Computed values

Formula & Space group & Method & ε′(633 nm) & Imaginary dielectric function ε2(633 nm) \\
\hline
Y₂IrPt₃Ga₄ & P-4m2 & r2SCAN & -1.9 & 14 \\
BaRu₂Sb₂ & I4/mmm & r2SCAN+rVV10 & 3.9 & 16 \\
YAl₄ & Imma & r2SCAN & -8.4 & 39 \\
Y₁₀RuAl₃ & P6₃/mmc & r2SCAN & 2.0 & 20 \\